First-principles data

Q: What does r2SCAN give for Zr35Ti36NbAl36 [#166]?
A: The V/N is 18 Å³ per atom.

Task: estimate the r2SCAN result for Ti3CdC2 [P63/mmc].
Answer: magnetization M 0.0 μB per atom

Q: What does B3LYP give for BiIn7Ga24O48 [#8]?
A: The formation energy per atom is -1.8 eV per atom.

Task: estimate the r2SCAN result for a (112)-oriented surface of Pt2MnAl [#139].
Answer: surface energy 1.4 J/m2

Q: What does r2SCAN give for ZrCuCd [#63] (remark: the magnetic order is undecided)?
A: The maximum atomic magnetic moment μ_max is 0.28 μB, the saturation magnetic polarisation Js is 0.00 T, the absolute value of the spin polarization at EF is 0.00 % and the E(lowest non-FM order) − E(FM) is -1 meV per magnetic atom.

Q: What does r2SCAN give for Sc5Sb4S [#139]?
A: The theoretical density is 5.15 g/cc, the formation energy with respect to competing phases is 55 meV atom⁻¹, the E_coh is 4.60 eV per atom and the total DOS at the Fermi energy is 0.26 per eV per atom.

Task: estimate the r2SCAN result for Ruddlesden-Popper strontium orthotitanate [#139].
Answer: G-modulus 82 GPa and Young's modulus (Y) 207 GPa

Q: What does HSE06 give for Sr6La2Al5Ta3O24 [R-3m]?
A: The formation energy per atom is -3.2 eV per atom.

Task: estimate the r2SCAN+rVV10 result for K2TeOF4 [#63].
Answer: formation energy per atom -2.5 eV per atom

Q: What does r2SCAN give for ordered In0.5Al0.5N [#26]?
A: The formation energy per atom is -0.8 eV per atom.

Q: What does r2SCAN give for delafossite cuprous aluminate [#166]?
A: The G-modulus is 88.5 GPa and the Young's modulus (Y) is 230 GPa.

Task: estimate the r2SCAN+rVV10 result for a (0001)-oriented surface of BaSn2P2 [#166].
Answer: ionization potential 4.1 eV

Task: estimate the r2SCAN result for ZnInGeAs3 [#20].
Answer: formation energy per atom -0.3 eV per atom

Q: What does r2SCAN give for a (10-11)-oriented surface of Zr4GaN2 [#194]?
A: The electron work function is 3.6 eV.

Q: What does r2SCAN give for W2AlB2 [#127]?
A: The theoretical density is 12.76 g/cc, the formation energy with respect to competing phases is 4 meV atom⁻¹, the E_coh is 6.72 eV per atom and the total DOS at the Fermi energy is 0.35 per eV per atom.

Task: estimate the r2SCAN, harmonic result for Lu5Ga3 [#193].
Answer: min. optical phonon freq. at Γ (DFT-r2SCAN, neg. if imag.) -44 1/cm, max. phonon frequency at q = 0 (r2SCAN, without NAC) 177 1/cm, DFT (r2SCAN) frequency of the lowest-lying period-doubling lattice mode (imaginary taken as negative) -40 1/cm, phonon ω_min (r2SCAN, negative if imaginary, else 0) -44 1/cm and highest phonon frequency calculated with r2SCAN 177 1/cm

Q: What does RPBE give for La4Ni2Ru [#122]?
A: The Ead of H using RPBE is -0.74 eV.

Task: estimate the r2SCAN result for Hf16Ta8C23F [#8] (no spin).
Answer: V/N 12 Å³ per atom

Q: What does r2SCAN+rVV10 give for PbBi2Se4 [#166]?
A: The interlayer sliding barrier is 2.67 meV/Å^2.

Task: estimate the r2SCAN result for a (10-1)-oriented surface of Mg2NbN3 [#9].
Answer: surface energy 1.3 J/m2

Q: What does r2SCAN give for GdAgGe [P-62m]?
A: The theoretical density is 8.86 g/cc, the formation energy with respect to competing phases is -58 meV atom⁻¹, the E_coh is 4.26 eV per atom and the total DOS at the Fermi energy is 0.08 per eV per atom.

Q: What does r2SCAN+rVV10 give for a neutral S vacancy in CdAlSbS [#29]?
A: The ΔM_tot per vacancy is 0.00 μB.

Task: estimate the r2SCAN+U result for Sr23Ni24TiO72 [#1] (remark: the magnetic order is undecided).
Answer: magnetization M 0.0 μB per atom

Q: What does HSE06 give for BiAsTeSe2 [#160]?
A: The calculated smallest direct gap is 0.50 eV and the calculated Eg (with SOC) is 0.00 eV.

Q: What does r2SCAN give for Gd16Bi15AlO48 [#146]?
A: The V/N is 16 Å³ per atom.

Task: estimate the r2SCAN+U result for LiNiBO3 (lithium nickel borate) [#15].
Answer: bulk modulus 113 GPa

Task: estimate the the study of a defect (r2SCAN, against HSE06's band edges) result for a native Nd interstitial in orthorhombic perovskite NdLuO3.
Answer: defect formation enthalpy at mid-gap EF under the growth conditions most favourable to the defect 3.41 eV and interstitial formation energy at mid-gap (elemental reference) 3.41 eV

Task: estimate the r2SCAN result for MnZnAs [P21/m].
Answer: magnetization M 0.0 μB per atom

Q: What does r2SCAN give for a (100)-oriented surface of HfNi3Si2 [#12] (remark: on the second side of (100), nearest to Ni)?
A: The dissociative chemisorption energy of H2O with fragments on neighbouring sites at the r²SCAN level is -2.52 eV.

Task: estimate the r2SCAN result for PbOs2O6 [P-31m].
Answer: bulk modulus 103 GPa

Task: estimate the r2SCAN result for the (001) surface of VNi [I41/amd].
Answer: electron work function 4.1 eV

Q: What does the study of doping limits (r2SCAN+rVV10, against HSE06's band edges) give for ZrSn2S4 [Pbam]?
A: The n-type dopability limit below the conduction-band minimum (CBM) is 0.287 eV.